r2SCAN predicts that the 12 Zn atoms in non-crystalline Ga-Zn oxide of metal composition Ga:Zn = 5:1 (defect-free, quenched sample 4) (remark: not checked against measurements; a learned potential made the glass) has a standard deviation over atoms of the initial-state Zn 1s shift of 0.28 eV, a lowest initial-state Zn 1s binding-energy shift (relative to their mean) of -0.43 eV and a highest initial-state Zn 1s binding-energy shift (relative to their mean) of 0.47 eV.
r2SCAN predicts that the 42 Zn atoms in amorphous 1:3:6 indium-gallium-zinc oxide (defect-free, quenched sample 7) (remark: not checked against measurements; a learned potential made the glass) has a standard deviation over atoms of the initial-state Zn 1s shift of 0.26 eV, a lowest initial-state Zn 1s binding-energy shift (relative to their mean) of -0.42 eV and a highest initial-state Zn 1s binding-energy shift (relative to their mean) of 0.67 eV.